{"formula": "FeMnZr₂", "sg": "P4/mmm", "xc": "r²SCAN", "average partial charge on zirconium by Bader partitioning [e]": 1.08, "average partial charge on manganese by Bader partitioning [e]": -0.88, "average partial charge on iron by Bader partitioning [e]": -1.28}